P2/c YTaO4(11-1) on I4/mmm Ca4Bi2O(001) by r2SCAN+rVV10 with HSE06 band edges → valence-band edge of YTaO₄ above that of Ca₄Bi₂O -4.89 eV, conduction-band edge of YTaO₄ above that of Ca₄Bi₂O -0.178 eV
La₂O₃ (0001) [P3̄m1] grown on SrMg₂Sb₂ (0001) [P3̄m1] by r2SCAN+rVV10 with HSE06 band edges → valence-band edge of La₂O₃ above that of SrMg₂Sb₂ -3.23 eV, conduction-band edge of La₂O₃ above that of SrMg₂Sb₂ 0.754 eV
CuAlSe₂ (110) [I4̄2d] grown on SnO (001) [P4/nmm] by r2SCAN+rVV10 with HSE06 band edges → valence-band edge of CuAlSe₂ above that of SnO -0.622 eV, conduction-band edge of CuAlSe₂ above that of SnO 1.45 eV
Sr₃P₄ (110) [Fdd2] grown on Ga₂O₃ (100) [C2/m] by r2SCAN+rVV10 with HSE06 band edges → valence-band edge of Sr₃P₄ above that of Ga₂O₃ 3.52 eV, conduction-band edge of Sr₃P₄ above that of Ga₂O₃ 0.853 eV
LaNbO₄ (221̄) [C2/c] grown on AlAs (111)A [F4̄3m] by r2SCAN+rVV10 with HSE06 band edges → valence-band edge of LaNbO₄ above that of AlAs -3.06 eV, conduction-band edge of LaNbO₄ above that of AlAs 0.223 eV
NaCl (100) [Fm3̄m] grown on Ag₂ZnSnS₄ (001) [I4̄2m] by r2SCAN+rVV10 with HSE06 band edges → valence-band edge of NaCl above that of Ag₂ZnSnS₄ -2.44 eV, conduction-band edge of NaCl above that of Ag₂ZnSnS₄ 2.92 eV
ZrSe₃ (001) [P2₁/m] grown on CeO₂ (110) [Fm3̄m] by r2SCAN+rVV10 with HSE06 band edges → valence-band edge of ZrSe₃ above that of CeO₂ 0.285 eV, conduction-band edge of ZrSe₃ above that of CeO₂ -2.25 eV
YF₃ (010) [Pnma] grown on BN (0001) [P6₃/mmc] by r2SCAN+rVV10 with HSE06 band edges → valence-band edge of YF₃ above that of BN -4.12 eV, conduction-band edge of YF₃ above that of BN 0.680 eV
CoAl₂O₄ (110) [Fd3̄m] grown on AlAs (110) [F4̄3m] by r2SCAN+rVV10 with HSE06 band edges → valence-band edge of CoAl₂O₄ above that of AlAs -1.97 eV, conduction-band edge of CoAl₂O₄ above that of AlAs 1.14 eV
Cu₃AsS₄ (110) [Pmn2₁] grown on AlGaN₂ (010) [Pmc2₁] [wurtzite (10-10)] by r2SCAN+rVV10 with HSE06 band edges → valence-band edge of Cu₃AsS₄ above that of AlGaN₂ 1.36 eV, conduction-band edge of Cu₃AsS₄ above that of AlGaN₂ -2.06 eV
Cs₂HgO₂ (101) [I4/mmm] grown on Mg₂Ge (111) [Fm3̄m], fit 2 by r2SCAN+rVV10 with HSE06 band edges → valence-band edge of Cs₂HgO₂ above that of Mg₂Ge -3.19 eV, conduction-band edge of Cs₂HgO₂ above that of Mg₂Ge -0.204 eV
ZnS (110) [F4̄3m] grown on AlP (110) [F4̄3m] by r2SCAN+rVV10 with HSE06 band edges → valence-band edge of ZnS above that of AlP -0.637 eV, conduction-band edge of ZnS above that of AlP 0.502 eV
BeTe (110) [F4̄3m] grown on InGaP₂ (112) [P4̄m2] [zincblende (110)] by r2SCAN+rVV10 with HSE06 band edges → valence-band edge of BeTe above that of InGaP₂ 0.136 eV, conduction-band edge of BeTe above that of InGaP₂ 0.739 eV
Fm-3m RbH(100) on I-4 Cu2ZnGeTe4(001) by r2SCAN+rVV10 with HSE06 band edges → valence-band edge of RbH above that of Cu₂ZnGeTe₄ -1.14 eV, conduction-band edge of RbH above that of Cu₂ZnGeTe₄ 2.37 eV
Rb₃AuO (110) [Pm3̄m] grown on SnWO₄ (010) [Pnna] by r2SCAN+rVV10 with HSE06 band edges → valence-band edge of Rb₃AuO above that of SnWO₄ 0.905 eV, conduction-band edge of Rb₃AuO above that of SnWO₄ 0.0999 eV
BaO (100) [Fm3̄m] grown on SrP (101̄0) [P6̄2m] by r2SCAN+rVV10 with HSE06 band edges → valence-band edge of BaO above that of SrP -2.45 eV, conduction-band edge of BaO above that of SrP -0.360 eV
RbLuS₂ (101̄4) [R3̄m] grown on SiO₂ (101̄0) [P3₂21] by r2SCAN+rVV10 with HSE06 band edges → valence-band edge of RbLuS₂ above that of SiO₂ 2.81 eV, conduction-band edge of RbLuS₂ above that of SiO₂ -1.82 eV
R-3m Sr3P2O8(01-15) on I4/mmm Ba2ZnN2(110) by r2SCAN+rVV10 with HSE06 band edges → valence-band edge of Sr₃P₂O₈ above that of Ba₂ZnN₂ -3.36 eV, conduction-band edge of Sr₃P₂O₈ above that of Ba₂ZnN₂ 2.99 eV
CdCN₂ (011̄2) [R3̄m] grown on YF₃ (010) [Pnma] by r2SCAN+rVV10 with HSE06 band edges → valence-band edge of CdCN₂ above that of YF₃ 4.62 eV, conduction-band edge of CdCN₂ above that of YF₃ -2.10 eV
Mg₃NF₃ (100) [Pm3̄m] grown on NaBr (100) [Fm3̄m], fit 2 by r2SCAN+rVV10 with HSE06 band edges → valence-band edge of Mg₃NF₃ above that of NaBr 1.15 eV, conduction-band edge of Mg₃NF₃ above that of NaBr 1.30 eV
MgF₂ (110) [P4₂/mnm] grown on KCl (100) [Fm3̄m] by r2SCAN+rVV10 with HSE06 band edges → valence-band edge of MgF₂ above that of KCl -3.47 eV, conduction-band edge of MgF₂ above that of KCl -0.430 eV
MoTe₂ (0001) [P6₃/mmc] grown on GeTe (100) [Fm3̄m] by r2SCAN+rVV10 with HSE06 band edges → valence-band edge of MoTe₂ above that of GeTe -0.760 eV, conduction-band edge of MoTe₂ above that of GeTe 0.167 eV
P4/nmm SrHCl(001) on P63/mmc MoSe2(0001), fit 2 by r2SCAN+rVV10 with HSE06 band edges → valence-band edge of SrHCl above that of MoSe₂ -1.57 eV, conduction-band edge of SrHCl above that of MoSe₂ 2.07 eV
CrSBr (001) [Pmmn] grown on PbTe (100) [Fm3̄m] by r2SCAN+rVV10 with HSE06 band edges → valence-band edge of CrSBr above that of PbTe -1.85 eV, conduction-band edge of CrSBr above that of PbTe -0.498 eV
Sb₂Se₃ (101) [Pnma] grown on MnTe (101̄0) [P6₃/mmc] by r2SCAN+rVV10 with HSE06 band edges → valence-band edge of Sb₂Se₃ above that of MnTe -0.642 eV, conduction-band edge of Sb₂Se₃ above that of MnTe -0.367 eV
MoSe₂ (0001) [P6₃/mmc] grown on GdScO₃ (110) [Pnma] by r2SCAN+rVV10 with HSE06 band edges (remark: 4f levels left out) → valence-band edge of MoSe₂ above that of GdScO₃ 0.825 eV, conduction-band edge of MoSe₂ above that of GdScO₃ -4.06 eV
Gd₃GaO₆ (110) [Cmc2₁] grown on Si₂N₂O (110) [Cmc2₁] by r2SCAN+rVV10 with HSE06 band edges (remark: 4f levels left out) → valence-band edge of Gd₃GaO₆ above that of Si₂N₂O -0.512 eV, conduction-band edge of Gd₃GaO₆ above that of Si₂N₂O -1.84 eV
TlErS₂ (0001) [R3̄m] grown on GaAs (111)B [F4̄3m] by r2SCAN+rVV10 with HSE06 band edges (remark: 4f levels left out) → valence-band edge of TlErS₂ above that of GaAs -1.53 eV, conduction-band edge of TlErS₂ above that of GaAs -1.02 eV
Lu₂WO₆ (001) [P2/c] grown on YAlO₃ (100) [Pnma] by r2SCAN+rVV10 with HSE06 band edges → valence-band edge of Lu₂WO₆ above that of YAlO₃ 0.359 eV, conduction-band edge of Lu₂WO₆ above that of YAlO₃ -2.25 eV
Fm-3m Mg2Ge(111) on Pmn21 AgCu2PS4(110) by r2SCAN+rVV10 with HSE06 band edges → valence-band edge of Mg₂Ge above that of AgCu₂PS₄ 1.72 eV, conduction-band edge of Mg₂Ge above that of AgCu₂PS₄ -0.354 eV
CuInS₂ (101) [I4̄2d] grown on In₂Ge₂O₇ (010) [C2/m] by r2SCAN+rVV10 with HSE06 band edges → valence-band edge of CuInS₂ above that of In₂Ge₂O₇ 2.73 eV, conduction-band edge of CuInS₂ above that of In₂Ge₂O₇ 0.0422 eV
ZnGeAs₂ (110) [I4̄2d] grown on BaSnO₃ (110) [Pm3̄m] by r2SCAN+rVV10 with HSE06 band edges → valence-band edge of ZnGeAs₂ above that of BaSnO₃ 3.17 eV, conduction-band edge of ZnGeAs₂ above that of BaSnO₃ 1.61 eV